compound & space group & method & remark & calculated bandgap [eV] \\
\hline
double perovskite IrPr2LiO6 & - & DFT (r2SCAN) & 4f levels left out & 0.18 \\
Ti2B2C & P63/mmc & DFT-PBE & - & 0.00 \\